Calculated properties

Formula & Case & Theory & Remark & Result \\
\hline
O vacancy with added N near the amorphous Al2O3/amorphous InGaZn4O7 interface & 0.1 Å into the amorphous Al2O3 from interface 1 & DFT-HSE06 & one site in one model; a nearby site is lower; a lower state of another sort isn't counted; a lower structure may be missing; a lower electronic state wasn't relaxed; includes a wider rearrangement of the stack; not checked against measurements & energy released on binding a free N atom, with the Fermi level at the valence-band maximum of amorphous InGaZn4O7 3.37 eV \\
O vacancy with added N near the amorphous Al2O3/amorphous InGaZnO4 interface & 2.0 Å into the amorphous Al2O3 from interface 2 & DFT-HSE06 & one site in one model; a lower structure may be missing; not checked against measurements & energy released on binding a free N atom, with the Fermi level at the conduction-band minimum of amorphous InGaZnO4 3.05 eV \\
an O vacancy with added N near the interface of orthorhombic Hf0.5Zr0.5O2(100) on amorphous SiO2 & 0.7 Å into the orthorhombic Hf0.5Zr0.5O2 from interface 1 & HISS & one site in one model; includes a wider rearrangement of the stack; its depth differs with its charge; not checked against measurements & binding energy (positive if bound) relative to a free N atom (Fermi level at the VBM of orthorhombic Hf0.5Zr0.5O2) 7.54 eV \\
O vacancy with added N near the amorphous Al2O3/amorphous InGa3Zn2O8 interface & 0.4 Å into the amorphous Al2O3 from interface 2 & HISS & one site in one model; includes a wider rearrangement of the stack; a lower structure may be missing; not checked against measurements & Eb(N) at constant q = +2 (vs. free N atom, Eb > 0 means bound) 2.96 eV; energy released on binding a free N atom, with the Fermi level at the conduction-band minimum of amorphous InGa3Zn2O8 5.22 eV \\
O vacancy with added N near the amorphous SiO2/amorphous InGaZnO4 interface & 2.2 Å into the amorphous InGaZnO4 from interface 1 & DFT-r2SCAN & one site in one model; includes a wider rearrangement of the stack; not checked against measurements & Eb(N) at constant q = +1 (vs. free N atom, Eb > 0 means bound) 3.35 eV \\
O vacancy with added N near the amorphous HfO2/amorphous InGa3Zn2O8 interface & 0.1 Å into the amorphous HfO2 from interface 2 & HISS & one site in one model; the defect moves or rebonds away from this site; a lower structure may be missing; not checked against measurements & energy released on binding a free N atom, with the Fermi level at the conduction-band minimum of amorphous InGa3Zn2O8 4.65 eV \\
an O vacancy with added N near the interface of amorphous Al2O3 on amorphous In3GaZn2O8 & 0.4 Å into the amorphous Al2O3 from interface 2 & DFT-HSE06 & one site in one model; a nearby site is lower; a lower state of another sort isn't counted; includes a wider rearrangement of the stack; a lower structure may be missing; not checked against measurements & Eb(N) at constant q = +2 (vs. free N atom, Eb > 0 means bound) 3.08 eV; energy released on binding a free N atom, with the Fermi level at the valence-band maximum of amorphous In3GaZn2O8 5.97 eV; energy gain on capture of a free N atom (positive if bound), Fermi level at the centre of the a-In3GaZn2O8 gap 3.71 eV; energy released on binding a free N atom, with the Fermi level at the conduction-band minimum of amorphous In3GaZn2O8 4.32 eV \\
an O vacancy with added N near the interface of amorphous HfO2 on amorphous In2O3 & 2.4 Å into the amorphous In2O3 from interface 1 & DFT-r2SCAN & one site in one model; a lower structure may be missing; includes a wider rearrangement of the stack; not checked against measurements & Eb(N) at constant q = +2 (vs. free N atom, Eb > 0 means bound) 1.79 eV; energy released on binding a free N atom, with the Fermi level at the valence-band maximum of amorphous In2O3 3.89 eV; energy gain on capture of a free N atom (positive if bound), Fermi level at the centre of the a-In2O3 gap 2.76 eV; energy released on binding a free N atom, with the Fermi level at the conduction-band minimum of amorphous In2O3 1.79 eV \\
O vacancy with added N near the interface of monoclinic HfO2(001) on amorphous SiO2 & 0.2 Å into the monoclinic HfO2 from interface 1 & DFT-r2SCAN & one site in one model; the defect moves or rebonds away from this site; a lower electronic state wasn't relaxed; includes a wider rearrangement of the stack; not checked against measurements & binding energy (positive if bound) relative to a free N atom (Fermi level at the VBM of monoclinic HfO2) 2.73 eV \\
an O vacancy with added N near the interface of amorphous HfO2 on amorphous InGaZn4O7 & 0.2 Å into the amorphous HfO2 from interface 1 & HISS & one site in one model; the defect moves or rebonds away from this site; a lower structure may be missing; not checked against measurements & energy released on binding a free N atom, with the Fermi level at the conduction-band minimum of amorphous InGaZn4O7 2.78 eV \\